Calculated properties

## 2H-AlP, +1% isotropic strain within the (0001) plane
GW (G0W0 from PBE) results
calculated band gap: 2.7 eV
experiment: unstrained AlP (phase not stated): band gap 2.45 eV (approximate)